With r²SCAN, we obtain for the 119Sn Mössbauer spectrum of TaPt9Sn2 (P4/mmm) a Sn isomer shift relative to CaSnO3 or SnO2 of 1.37 mm/s, a ΔE_Q(Sn) of -0.11 mm/s, a principal component of the electric field gradient at the tin site of 1.31 ×10²¹ V/m² and a tin electric field gradient (EFG) asymmetry parameter of 0.00.

With r²SCAN, we obtain for TiNiPdPt (I-4m2) a Fermi-level DOS projected onto Ti 3d orbitals (per eV per Ti atom) of 0.42, a Fermi-level DOS projected onto Ni 3d orbitals (per eV per Ni atom) of 0.86, a Fermi-level DOS projected onto Pd 4d orbitals (per eV per Pd atom) of 0.28 and a Fermi-level DOS projected onto Pt 5d orbitals (per eV per Pt atom) of 0.37.

With r²SCAN, we obtain for MnPdAuZn (I-4m2) an interband ε_2 averaged over 800–2500 nm of 27.

Calculations on C6H6Cl2KNO3S (P21/c) with r²SCAN+rVV10 yield a shear modulus μ of 7.5 GPa, an E-modulus of 19.4 GPa, a ν of 0.30, a density of 1.91 g cm⁻³, a bulk modulus under hydrostatic loading of 15.6 GPa and a universal anisotropic index of 1.2.

Calculations on KAgB2Br8 (R-3) with r²SCAN+rVV10 yield an energy offset between the first and second valence bands of 0.07 eV.

Calculations on Nb3NiAl3Si2 (P-62m) with r²SCAN yield an E_f of -0.58 eV per atom.

With r²SCAN+rVV10, we obtain for BaCuAs (P63/mmc) a maximum ρλ over the transport axes of 357 ×10⁻¹⁶ Ω m².

With r²SCAN, we obtain for SrTaSbO6 (P-31c) a principal component of the electric field gradient at the strontium site of -1.72 ×10²¹ V/m², a strontium electric field gradient (EFG) asymmetry parameter of 0.00, an abs(C_Q) for Sr of 12.7 MHz, a position of the highest-frequency peak in the strontium NQR spectrum of 2.11 MHz, a principal component of the electric field gradient at the tantalum site of 11.2 ×10²¹ V/m² and a tantalum electric field gradient (EFG) asymmetry parameter of 0.00.

Calculations on AgPtIrO6 (P-31c) with HSE06 yield a max abs(m) in Ir atomic spheres of 0.95 μ_B, a max abs(m) in O atomic spheres of 0.28 μ_B and a max abs(m) in Pt atomic spheres of 0.14 μ_B.

With r²SCAN, we obtain for ScZnSi (P63/mmc) a C_abs/V of a small sphere in water (400–700 nm) of 14 μm²/μm³ and a C_abs/V of a small sphere in water (700–1350 nm) of 5.2 μm²/μm³.

Calculations on C6H9Br2IN2 (P-1) with r²SCAN+rVV10 yield a shear modulus μ of 4.7 GPa, an E-modulus of 12.6 GPa, a ν of 0.33, a density of 2.59 g cm⁻³, a bulk modulus under hydrostatic loading of 11.8 GPa and a universal anisotropic index of 4.1.

Calculations on Ba3YMg4 (P4/mmm) with r²SCAN yield an incompressibility of 21 GPa.

Calculations on NiZr6N4 (Cmcm) with r²SCAN yield a reflectance at a wavelength of 450 nm of 46 %, a reflectance at a wavelength of 550 nm of 56 %, a reflectance at a wavelength of 633 nm of 60 % and a reflectance at a wavelength of 650 nm of 60 %.

With r²SCAN, we obtain for La(SO4)(OH) (P21/c) an electronic band gap at the r2SCAN level without SOC of 5.34 eV. Experiment gives it an optical gap of 5.18 eV (powder, direct-gap extrapolation, UV-vis absorption).

With r²SCAN, we obtain for Fe2RhCu (I4/mmm) a site-projected magnetic moment of Fe of 3.11 μ_B, a site-projected magnetic moment of Rh of 0.80 μ_B and a site-projected magnetic moment of Cu of 0.11 μ_B.

With r²SCAN+rVV10, we obtain for osmium tetracarbonyl dichloride (C2/c) a linear pressure coefficient of E_g of -58.7 meV/GPa, a calculated change in band gap per unit volumetric strain of 0.69 eV, a calculated a_V (lowest direct gap) of 0.76 eV and a bulk modulus under hydrostatic loading of 11.8 GPa.

With r²SCAN, we obtain for PbBe2(BO3)2 (P-1) an energy offset between the first and second valence bands of 0.76 eV.

With r²SCAN, we obtain for Ca2CrN3 (C2/c) an E_f of -1.12 eV per atom.

Calculations on RbCuMgF6 (Imma) with r²SCAN yield a m*_h,a of 5.4 m_e.

Calculations on CrAt2 (C2/m) with r²SCAN+rVV10 yield a calculated VBM–CBM gap of 0.59 eV.

With r²SCAN, we obtain for Ni3Pd3Ge2Si (P-62m) an absorptive part of the interband relative permittivity at 3 eV of 14 and an absorptive part of the interband relative permittivity at 5 eV of 7.9.

With r²SCAN, we obtain for Li2MgZnCl6 (R3) an energy offset between the first and second valence bands of 0.00 eV.

With r²SCAN, we obtain for Rh2PdPt3 (P4/mmm) a L* of 90, an a* of 1, a CIELAB yellow-blue coordinate b* of 2 and a CIE 1976 a,b chroma of 2.

Calculations on Ba2PtZn3 (Fmmm) with r²SCAN yield a maximum ρλ over the transport axes of 21.9 ×10⁻¹⁶ Ω m².